DFT results

Formula	Symmetry	System	Functional	Remark	Result
orthorhombic calcium palladium silicide Ca2Pd2Si	Fdd2, no. 43	-	HSE12s	-	electronic density of states near the Fermi level (within about 0.4 eV) 0.279 states/eV per atom
tetragonal intermetallic Ba4Sr4Ca5(1 0 0) surface	I4/m, no. 87	22.2 Å film	PBEsol	-	specific surface energy 0.41 J/m^2
BiSb3Te6	-	(010) slab, about 8 Å thick (on the ordered crystal's own axes), with S for the outermost Te	HISS	-	computed bandgap energy 1.11 eV
orthorhombic Sc4Te3SeCl4	Fmm2, no. 42	-	HSE06+D3	-	theoretical density 3.848 g/cm^3; average nearest-neighbor distance 2.619 Å; length of lattice vector a 7.687 Å; lattice constant b 11.40 Å; cell parameter along the c axis 15.42 Å; mean separation ⟨d⟩ between selenium and its 4 closest neighbors 2.738 Å
monoclinic chromium silver sulfide Cr2AgS4(0 0 1) surface	C2/m, no. 12	5.3 Å film	PBEsol+DMFT	-	highest long-lived on-site d-electron moment in the paramagnetic (PM) phase 0.499 Bohr magnetons; largest instantaneous d-shell magnetic moment 1.952 Bohr magnetons; mass enhancement m*/m 1.382
Ti5ZnGa2	I4/mmm	(100) surface, 7.9 Å film	LDA	-	electronic density of states near the Fermi level (within about 0.2 eV) 1.229 states/eV per atom
orthorhombic intermetallic SrMg2Au(1 1 0) surface	Cmcm, no. 63	12.3 Å film	PBEsol	-	specific surface energy 0.85 J/m^2
orthorhombic zirconium tantalum carbide ZrTa3C4	Pmmm, no. 47	neutral point defect V_Ta (site 1 of 2), 32-atom cell, from the pure elements	r2SCAN	doubtful	E_form 4.53 eV